Calculated properties

monoclinic Ca4SbBr5 (space group C2/m, #12), ε_[010] = -1.5%, uniaxial
functional: HISS
mean electron effective mass: 0.45 electron masses

tetragonal Ba2AuAg3Pb4 intermetallic (space group P-4m2, #115)
functional: PBEsol
calculated band gap: 0.00 eV

hexagonal ordered Zr0.75Hf0.25Sb0.5As0.5 (space group P-6m2, #187)
functional: HSE06
calculated band gap: 0.00 eV

monoclinic KHf2PbO6 (potassium hafnium lead oxide) (space group C2/c, #15)
functional: MACE-MPA-0 (machine-learned potential)
formation energy: -2.69 eV per atom

CdPbTe2 (space group P4/mmm)
functional: SG4
elastic constant C13: 15.32 GPa
elastic constant C33: 119.5 GPa
elastic constant C44: 12.56 GPa
Poisson's ratio (Hill average): 0.303
longitudinal speed of sound in a polycrystal: 3.167 km/s
transverse speed of sound in a polycrystal: 1.683 km/s

monoclinic Li3PSSe3 (space group Cm, #8)
functional: PBEsol
static dielectric constant: 8.1

hexagonal CuCoS2 (copper cobalt sulfide) (space group P63/mmc, #194)
functional: B3PW91
calculated smallest direct gap: 2.438 eV

monoclinic Sc2In2Al3N7 (scandium indium aluminum nitride) (space group Cm, #8), ε_[010] = -0.8%, uniaxial
functional: PBEsol
volume: 10.4 Å³ per atom

monoclinic RbKMoCl4Br2 (space group C2, #5), +2.4% [001] uniaxial strain, lateral dimensions fixed
functional: r²SCAN
calculated band gap: 0.19 eV

rhombohedral Ba6Cu5O15 (barium copper oxide) (space group R32, #155)
functional: HSE06
net magnetic moment: 0.27 μB per atom

rhombohedral MgLa2MoO6 (magnesium lanthanum molybdenum oxide) (space group R-3, #148)
functional: AM05
density of states within about 0.2 eV of the Fermi level: 0.454 states/eV per atom
spin polarisation near the Fermi level: 99.96 %
largest spin moment on one atom: 1.395 μB

rhombohedral ordered GaSe0.5S0.5 (space group R3m, #160), (0001)-plane biaxial strain: +2%
functional: PET-OMat-S+D3(BJ) (machine-learned potential)
lowest optical phonon at the zone centre (negative if imaginary): 56.96 cm⁻¹

trigonal Pb5MgSeTe5 (space group P3m1, #156)
functional: PET-OMAD-S (machine-learned potential)
shear modulus (Hill average): 20.05 GPa
Young's modulus (Hill average): 51.78 GPa
elastic constant C11: 63.71 GPa
elastic constant C12: 24.80 GPa
elastic constant C13: 34.15 GPa
elastic constant C33: 59.70 GPa

triclinic ZnCdMnNbO6 (space group P1, #1), FM
functional: r²SCAN
volume: 11.3 Å³ per atom

triclinic C14H14Cl2N2OZn (space group P-1, #2), at 3 GPa
functional: HSE06+D3(BJ)
mean electron effective mass: 5.41 electron masses

monoclinic Sr2ZrPbO6 (strontium zirconium lead oxide) (space group P21/c, #14)
functional: r²SCAN
lattice constant a: 5.837 Å
lattice constant b: 5.919 Å
lattice constant c: 10.14 Å
density: 6.606 g/cm³
mean distance to the nearest neighbour: 2.187 Å
β of the conventional cell: 125.1 °

rhombohedral CsCl3 (cesium chloride) (space group R-3m, #166)
functional: DD-r²SCANH
calculated smallest direct gap: 6.768 eV

monoclinic C8H6S2 (space group P21/c, #14)
functional: rVV10
calculated smallest direct gap: 2.515 eV

D022 NbPd3 (space group I4/mmm), at 8 GPa
functional: r²SCAN
change in volume: -3.309 %

V6ReMn (space group Cmmm)
functional: r²SCAN
volume: 13.0 Å³ per atom

hexagonal SrTa4O11 (strontium tantalum oxide) (space group P6322, #182)
functional: PBEsol
mean electron effective mass: 1.87 electron masses

trigonal ordered Hf0.5Zr0.5Co2 (space group P-3m1, #164)
functional: HSE06
remark: doubtful: the cell isn't fully relaxed
volume: 14.5 Å³ per atom

orthorhombic CaTeF6 (space group Immm, #71), at the lattice parameters of SrTeF6
functional: SCAN+rVV10
calculated smallest direct gap: 4.712 eV

Ba3RhC3N3 (space group P63/m), +1.6% uniaxial strain along [11-20]
functional: PBEsol
volume: 21.2 Å³ per atom

cubic LiNbRuPb intermetallic (space group F-43m, #216)
functional: r²SCANh
volume: 16.1 Å³ per atom

monoclinic C28H22O2S4 (space group P21/c, #14)
functional: HSE06+D3(BJ)
calculated band gap: 1.69 eV

hexagonal Mn5Ta intermetallic (space group P-62m, #189)
functional: HSE06
remark: doubtful: it includes the strain energy of another functional's geometry
formation energy: 0.21 eV per atom

tetragonal RhSn2 intermetallic (space group I4/mcm, #140), (001)-plane biaxial strain: +1%
functional: PBEsol
calculated band gap: 0.00 eV
experiment: unstrained RhSn2 (C16, I4/mcm): band gap 0 eV (a metal, no gap)

orthorhombic PtZn7Ni intermetallic (space group Fmm2, #42)
functional: r²SCAN
density: 9.714 g/cm³
mean distance to the nearest neighbour: 2.593 Å
lattice constant a: 3.786 Å
lattice constant b: 11.31 Å
lattice constant c: 11.36 Å
mean distance from the Ni site to its 12 nearest neighbours: 2.641 Å

tetragonal FeCo3Al2 intermetallic (space group P4/mmm, #123), ε_[001] = -0.5%, uniaxial
functional: WC
net magnetic moment: 0.85 μB per atom

VSe (space group P63/mmc), +1.2% biaxial strain in the (10-10) plane
functional: PBEsol+DMFT
remark: not the ground state
calculated band gap: 0.79 eV

monoclinic MnFe5CoGe (manganese iron cobalt germanide) (space group P2/m, #10), +3% biaxial (100) strain at constant perpendicular cell length
functional: r²SCAN
mean distance to the nearest neighbour: 2.463 Å
shortest distance from Mn to its first shell of neighbours: 2.458 Å
longest distance from Mn to its first shell of neighbours: 2.991 Å